DFT results

| formula | space group | functional | result |
|---|---|---|---|
| hexagonal Hg2Dy | P6/mmm | r2SCAN meta-GGA | energy of formation -0.5 eV per atom |
| rhombohedral Mg2Sc2C | R-3m | r2SCAN meta-GGA | quadrupole coupling size (Mg) 4.10 MHz; highest NQR line (Mg) 1.23 MHz; field gradient Vzz (C) 0.63 ×10²¹ V/m²; field gradient's asymmetry (C) 0.00 |
| monoclinic UPb2Rb3S6 | C2/m | r2SCAN+rVV10 shifted to the HSE06 gap | refractive index at 589 nm (perpendicular to the ab plane) 2.35; refractive index at 589 nm (along b) 2.66; refractive index at 589 nm (along a) 2.67 |
| monoclinic HfAgTlSe3 | P2_1/m | r2SCAN+rVV10 | quadrupole coupling size (Hf) 760 MHz; highest NQR line (Hf) 156 MHz |
| monoclinic Al2Ag2Cu3 | C2/m | r2SCAN meta-GGA | reflectance (450 nm) 53 %; reflectance (550 nm) 56 %; reflectance (633 nm) 65 %; reflectance (650 nm) 67 % |
| orthorhombic Ga3La2Ge | Fmmm | r2SCAN meta-GGA | nearest neighbours (Ga–Ga) 2.44 Å; nearest neighbours (Ga–Ge) 2.47 Å; nearest neighbours (La–Ge) 3.31 Å |
| tetragonal AlRu5Hf4 | P4/mmm | r2SCAN meta-GGA | bulk modulus 211 GPa |
| hexagonal Zn3Au2Zr | P6/mmm | r2SCAN meta-GGA | bulk modulus 137 GPa |
| monoclinic W2LaCsO8 | C2/c | r2SCAN+SOC | valence spin splitting 0.00 meV; valence spin splitting coefficient α 0.00 eV Å; conduction spin splitting 0.00 meV; conduction spin splitting coefficient α 0.00 eV Å |
| tetragonal Rh2HfSc | P4/mmm | r2SCAN meta-GGA | states at the Fermi level per eV per atom of its element (Sc 3d) 0.56; states at the Fermi level per eV per atom of its element (Hf 5d) 0.66; states at the Fermi level per eV per atom of its element (Rh 4d) 0.63 |
| orthorhombic Al4CuLa | Cmcm | r2SCAN meta-GGA | unscreened plasma energy of free electrons 4.21 eV; least unscreened plasma energy over polarisations 3.83 eV; lowest plasmon 14.07 eV; plasmonic quality −ε1/ε2 at 633 nm 0.14; sunlight absorbed by an opaque piece 35 %; daylight through a 10 nm film 14 % |
| rhombohedral SnInCo2O6 | R3 | r2SCAN+U shifted to the HSE06 gap | onset of direct absorption at 1 per μm 3.53 eV; calculated onset above band gap 0.31 eV; onset of direct absorption at 10 per μm 3.62 eV; direct absorption at 589 nm 0.00 per μm; efficiency of an ideal solar cell 0.5 μm thick by direct absorption 1.1 % |
| Sr2YPuO6 | P21/c | r2SCAN+U | net moment 0.0 μB per atom |
| triclinic Sc2Te5O13 | P-1 | r2SCAN+rVV10 | electrons per atom (filled shells, Sc 3d) 1.1; band centre from the valence band top (filled shells, Sc 3d) -3.28 eV; electrons per atom (filled shells, Te 5s) 1.4; band centre from the valence band top (filled shells, Te 5s) -8.05 eV; electrons per atom (filled shells, Te 5p) 1.9; band centre from the valence band top (filled shells, Te 5p) -4.40 eV |
| hexagonal AuCuCa2P2 | P-6m2 | HSE06 hybrid DFT | calculated least direct gap 0.35 eV; calculated band gap with spin-orbit coupling 0.00 eV |
| monoclinic MoP4 | C2/c | r2SCAN meta-GGA | interband ε2 (3 eV) 12; interband ε2 (5 eV) 17 |